Fm-3m Au(111) on F-43m GaSb(111)A | r2SCAN+rVV10 (remark: this method failed a lab check: work of separation) | work of separation: 1.19 J/m2
tetragonal Cu₂Hf₂Y₂O in I4/mmm, no. 139 | r²SCAN | formation energy from the elements: -1.00 eV atom⁻¹
Mg(0001)/β-W(100) interface, fit 2 | r2SCAN+rVV10 | work of separation: 2.98 J/m2 | closest atomic contact across the interface: 2.75 angstrom | Φ(Mg) − Φ(W): -1.29 eV
Pd in the Cu matrix | r²SCAN | slope of SFE versus solute concentration: 0.920 mJ/m² per at.% | γ_SFE (pure host metal): 51.1 mJ/m² | misfit volume ΔV: 4.03 Å3
hexagonal Al₃Nb₂Hf₃N in P6₃/mcm, no. 193 | PBEsol | volume per atom: 16.3 Å3/atom
MgS/Zn0.0625Mg0.9375S0.6875Te0.3125 on GaAs(001) | HSE06 + spin-orbit coupling | conduction band offset of Zn₀.₀₆₂₅Mg₀.₉₃₇₅S₀.₆₈₇₅Te₀.₃₁₂₅ with respect to MgS: -0.136 eV | calculated band gap E_g of MgS: 4.53 eV | calculated band gap E_g of Zn₀.₀₆₂₅Mg₀.₉₃₇₅S₀.₆₈₇₅Te₀.₃₁₂₅: 2.53 eV
InNbO₄(110)/RbHoSe₂(10-14) | r2SCAN+rVV10 with HSE06 band edges (remark: 4f levels left out) | valence band offset of InNbO₄ with respect to RbHoSe₂: -2.61 eV | conduction band offset of InNbO₄ with respect to RbHoSe₂: -0.308 eV
LiF(100)/AgLaOS(001) interface, fit 2 | r2SCAN+rVV10 | closest atomic contact across the interface: 2.48 angstrom
Al(100)/cubic HfO₂(110) interface, fit 4 | r2SCAN+rVV10 | closest atomic contact across the interface: 1.86 angstrom | interface dipole (ID): 2.08 eV
C2/m Nb2Se(100) on I-42m Cu2CdSnTe4(101) | r2SCAN+rVV10 (remark: this method failed a lab check: work of separation) | work of separation: 1.29 J/m2
rhombohedral Al₂O₃(11-23)/c-BN(100) | r2SCAN+rVV10 with HSE06 band edges | valence band offset of Al₂O₃ with respect to BN: -3.13 eV | conduction band offset of Al₂O₃ with respect to BN: -0.722 eV
WTe2 on HfS2 | HSE06 with r2SCAN's spin-orbit shift (remark: unreliable, as it has next to no gap) | calculated band gap E_g of HfS₂: 2.01 eV | calculated band gap E_g of WTe₂: 1.14 eV